superlattice of alternating rutile TiO2 and SnO2 layers in the (100) orientation, alternating 2 and 2 cation planes, zero stress, space group Pc, ideal rutile axes
functional: DFT (LDA)
remark: not checked against measurements; the cell is polar, so this may be a frozen ferroelectric's response; undoped rutile TiO2 comes out much too soft
ionic polarization from formal charges: 12.8 μC/cm²

perovskite modification of CaTiO3, (001) film clamped to the lattice of SrRuO3, space group Pmn21, pseudocubic axes a ≤ b
functional: DFT (LDA)
remark: not checked against measurements; the cell is polar, so this may be a frozen ferroelectric's response
ionic polarization from formal charges: 19.6 μC/cm²

rutile TiO2 with 2 Sc for Ti and 1 W for Ti in 8 formula units, lowest arrangement found, stress-free, space group Imm2, the ideal rutile cell's axes a ≤ b
functional: r2SCAN+rVV10
remark: not checked against measurements; the cell is polar, so this may be a frozen ferroelectric's response; undoped rutile TiO2 comes out much too soft; includes local shifts around the defects
ionic polarization from formal charges: 3.7 μC/cm²

perovskite SrTiO3 with 1 Sc for Ti and 1 interstitial H in 4 formula units, lowest arrangement found, stress-free, space group P1, pseudocubic axes a ≤ b ≤ c
functional: r2SCAN+rVV10
remark: not checked against measurements; the cell is polar, so this may be a frozen ferroelectric's response; omits the quantum motion that keeps real SrTiO3 non-polar; includes local shifts around the defects
ionic polarization from formal charges: 12.1 μC/cm²

anatase-phase TiO2 in which 1 La and 1 Sb replace Ti atoms in a cell of 8 formula units, relaxed to zero stress, lowest-energy configuration sampled, SG P1, axes as in ideal anatase, a ≤ b
functional: r2SCAN+rVV10
remark: not checked against measurements; the cell is polar, so this may be a frozen ferroelectric's response; includes local shifts around the defects
ionic polarization from formal charges: 11.7 μC/cm²

Ti-site-substituted SrTiO3 in the perovskite structure (1 Hf per 4 f.u.), (110) film, +2% epitaxial strain, P1 structure, pseudocubic cell with a ≤ b
functional: r2SCAN+rVV10
remark: not checked against measurements; for one orientation of the dopants; the cell is polar, so this may be a frozen ferroelectric's response; omits the quantum motion that keeps real SrTiO3 non-polar; includes local shifts around the defects
ionic polarization from formal charges: 15.5 μC/cm²

rutile TiO2 with 1 Ba for Ti and 2 interstitial H in 16 formula units, lowest arrangement found, stress-free, space group P1, the ideal rutile cell's axes a ≤ b
functional: r2SCAN+rVV10
remark: not checked against measurements; the rutile cell is partly reconstructed; the rutile cell can't hold a distortion that may lower it; the cell is polar, so this may be a frozen ferroelectric's response; undoped rutile TiO2 comes out much too soft; includes local shifts around the defects
ionic polarization from formal charges: 17.9 μC/cm²

(001) superlattice composed of the perovskites SrTiO3 and SrZrO3, 1 and 1 cation planes in turn, stress-free, space group Pc, pseudocubic axes a ≤ b
functional: DFT-PBEsol
remark: not checked against measurements; the cell is polar, so this may be a frozen ferroelectric's response; omits the quantum motion that keeps real SrTiO3 non-polar
ionic polarization from formal charges: 16.8 μC/cm²

perovskite modification of SrTiO3, (110) film clamped to the lattice of CaRuO3, space group Imm2, pseudocubic axes a ≤ b
functional: r2SCAN+rVV10
remark: not checked against measurements; functionals disagree on whether it's polar; the cell is polar, so this may be a frozen ferroelectric's response; omits the quantum motion that keeps real SrTiO3 non-polar
ionic polarization from formal charges: 3.2 μC/cm²

perovskite (CaTiO3)_8 cell with 1 H inserted interstitially and Al occupying 1 of the Ti positions, lowest-energy configuration found, zero stress, space group P1, pseudocubic axes with a ≤ b ≤ c
functional: DFT-PBEsol
remark: not checked against measurements; the cell is polar, so this may be a frozen ferroelectric's response; includes local shifts around the defects
ionic polarization from formal charges: 6.3 μC/cm²

perovskite modification of SrTiO3, (110) film clamped to the lattice of LaNiO3, space group Imma, pseudocubic axes a ≤ b
functional: DFT (LDA)
remark: not checked against measurements; functionals disagree on whether it's polar; omits the quantum motion that keeps real SrTiO3 non-polar
ionic polarization from formal charges: 0.0 μC/cm²

rutile TiO2 codoped with 1 Y_Ti and 1 Cl_O per 8 f.u., space group Cm, lowest-energy configuration sampled, fully relaxed at zero pressure, a ≤ b in the parent rutile frame
functional: r2SCAN+rVV10
remark: not checked against measurements; the cell is polar, so this may be a frozen ferroelectric's response; its symmetry isn't settled; undoped rutile TiO2 comes out much too soft; includes local shifts around the defects
ionic polarization from formal charges: 18.4 μC/cm²

rutile TiO2 codoped with 1 Ta_Ti and 1 N_O per 8 f.u., space group Cm, lowest-energy configuration sampled, fully relaxed at zero pressure, a ≤ b in the parent rutile frame
functional: DFT-PBEsol
remark: not checked against measurements; the cell is polar, so this may be a frozen ferroelectric's response; undoped rutile TiO2 comes out much too soft; includes local shifts around the defects
ionic polarization from formal charges: 4.4 μC/cm²

layered perovskite Sr3Ti2O7 (Ruddlesden-Popper type) with Ba occupying 4 of the Sr sites in every 2 formula units, lowest arrangement found, stress-free, space group Fmm2, the ideal Ruddlesden-Popper cell's axes a ≤ b
functional: DFT-PBEsol
remark: not checked against measurements; functionals disagree on whether it's polar; the cell is polar, so this may be a frozen ferroelectric's response; includes local shifts around the defects
ionic polarization from formal charges: 9.5 μC/cm²

anatase TiO2 co-doped with 1 Nd on Ti and 1 F on O sites per 8 formula units, most stable configuration found, fully relaxed cell, Cm symmetry, parent anatase axes a ≤ b
functional: DFT-PBEsol
remark: not checked against measurements; the cell is polar, so this may be a frozen ferroelectric's response; includes local shifts around the defects
ionic polarization from formal charges: 6.2 μC/cm²

Ruddlesden-Popper Sr5Ti4O13, (001) film at +2% biaxial strain, space group Cmc21, the ideal Ruddlesden-Popper cell's axes a ≤ b
functional: DFT (LDA)
remark: not checked against measurements; the cell is polar, so this may be a frozen ferroelectric's response
ionic polarization from formal charges: 16.1 μC/cm²